First-principles data

* VNp2Li2S6 (space group C2/m): DFT (r2SCAN) magnetic moment 0.82 μ_B/atom
* PtNiV6 (space group Pm-3): DFT (r2SCAN) magnetic moment 0.00 μ_B/atom